Q: What does HSE06 on r2SCAN geometries give for an In atom (bonded to 5 O; 3.04 Å from the defect) at interstitial H (charge +1; as a hydroxyl; nearest metals In at 2.5 Å, Ga at 2.6 Å, Ga at 2.7 Å, Zn at 2.7 Å and In at 3.0 Å) in non-crystalline InGaZnO4 (remark: such values missed their lab check, which had only other elements; a learned potential made the glass)?
A: The ¹¹⁵In quadrupolar coupling constant C_Q is -244 MHz.